First-principles data

We ran r2SCAN on a sheet of Pb$_2$SSe (remark: doubtful) and found that its CBM depth below vacuum is 2.67 eV. When a sheet of copper(I) chloride is calculated with HSE06, the CBM depth below vacuum is 3.39 eV. When a sheet of Ga$_2$SeS is calculated with HSE06 (remark: doubtful), the CBM depth below vacuum is 3.29 eV. When a sheet of sodium tetraiodoaluminate is calculated with r2SCAN, the CBM depth below vacuum is 3.97 eV. When a sheet of Ge$_2$PBr is calculated with LDA, the CBM depth below vacuum is 4.75 eV. When a sheet of SnGeSeTe is calculated with rev-vdW-DF2 (remark: doubtful), the CBM depth below vacuum is 4.36 eV. We ran r2SCAN on a two-dimensional (2D) nanosheet of In6SSe4Te (uniaxially strained in-plane by +3.2%, normal to a shortest lattice vector, remaining dimensions unchanged) (remark: doubtful) and found that its CBM depth below vacuum is 4.39 eV. We ran r2SCAN on a sheet of MoWSe$_4$ and found that its CBM depth below vacuum is 3.68 eV. We ran r2SCAN+rVV10 on a sheet of zirconium diselenide and found that its CBM depth below vacuum is 5.17 eV. We ran r2SCAN on a sheet of manganese(II) chloride (remark: not the ground state) and found that its CBM depth below vacuum is 3.94 eV. When a sheet of MgSn$_2$O$_3$ (uniaxial strain of +2% parallel to the shortest primitive vector) is calculated with LDA, the CBM depth below vacuum is 2.82 eV. When a sheet of MoSSe (+2% in-plane biaxial strain) is calculated with PBEsol (remark: doubtful), the CBM depth below vacuum is 3.92 eV.